Computed values

With r2SCAN, we obtain for HfPdZnIn (space group F-43m) an ε′(633 nm) of -0.47 and an imaginary part of the dielectric function at 633 nm of 16. Calculations on Ca2Cu6Sb5 (space group #139) with r2SCAN yield an ε′(633 nm) of 8.7 and an imaginary part of the dielectric function at 633 nm of 19. With r2SCAN, we obtain for AsCaSc (space group #139) an ε′(633 nm) of 6.1 and an imaginary part of the dielectric function at 633 nm of 4.7. With r2SCAN, we obtain for La12Si6Sn (space group #204) an ε′(633 nm) of -0.93 and an imaginary part of the dielectric function at 633 nm of 21. Calculations on MnCo3H4 (space group Pm-3m) with r2SCAN yield an ε′(633 nm) of 5.8 and an imaginary part of the dielectric function at 633 nm of 36. With r2SCAN+rVV10, we obtain for NiSe2 (space group #164) an ε′(633 nm) of -6.0 and an imaginary part of the dielectric function at 633 nm of 24. With r2SCAN, we obtain for ScTiPd4 (space group Cmcm) an ε′(633 nm) of 6.3 and an imaginary part of the dielectric function at 633 nm of 24. Calculations on BaPdPtSn (space group #160) with r2SCAN yield an ε′(633 nm) of -2.1 and an imaginary part of the dielectric function at 633 nm of 9.1. With r2SCAN, we obtain for Ag2In3Y2 (space group #12) an ε′(633 nm) of -4.3 and an imaginary part of the dielectric function at 633 nm of 19. With r2SCAN, we obtain for NiZn3 (space group #139) an ε′(633 nm) of 0.46 and an imaginary part of the dielectric function at 633 nm of 16. With r2SCAN, we obtain for Ru2ZnZr (space group #123) an ε′(633 nm) of 2.8 and an imaginary part of the dielectric function at 633 nm of 9.9. With r2SCAN, we obtain for GeLa2Ni4P3 (space group #115) an ε′(633 nm) of 2.5 and an imaginary part of the dielectric function at 633 nm of 16.